Formula & Symmetry & Case & Method & Remark & Work function [eV] \\
\hline
Ir2ZnAl & Fm-3m & (110) surface, 12.7 Å film & HISS+SOC & - & 4.97 \\
hexagonal BaAuO$_2$ (11$\bar{2}$0) & #194 & film thickness 10.5 Å & GGA-PBEsol & - & 4.48 \\
Ti$_2$CF$_2$ & - & neutral vacant Ti site in a sheet, periodic cell with 45 atoms & r²SCAN & doubtful & 5.23 \\
SrRhZn & - & film, in (100) orientation,, around 9 Å in thickness, indices relative to the ordered structure's axes, outermost Rh exchanged for Ru & rMS-RPBEl & - & 1.86 \\
hexagonal Ti$_4$ZnGeC$_2$ (11$\bar{2}$0) & #187 & film thickness 4.6 Å & GGA-PBEsol & - & 3.52 \\
orthorhombic CoNiAs (010) & #62 & film thickness 7.0 Å & DFT-LDA & - & 4.67 \\
TiVMoCo & P4mm & (110) surface, 8.5 Å film & HSE & - & 4.47 \\
orthorhombic PtAu (100) & #65 & film thickness 9.7 Å & vdW-DF3-opt1 & - & 5.27 \\
HgTl & - & film, in (110) orientation,, thickness ~11 Å, Li replacing the outermost Hg atoms & PBEsol+D3(BJ) & - & 3.49 \\
orthorhombic Rb$_2$TiF$_5$ (010) & #71 & film thickness 12.6 Å & GGA-PBEsol & - & 2.97 \\
cubic WSTe (110) & #216 & film thickness 9.0 Å & v2-sregTM & - & 4.89 \\
tetragonal TaNbC$_2$ (001) & #141 & film thickness 6.7 Å & HSE & - & 3.48 \\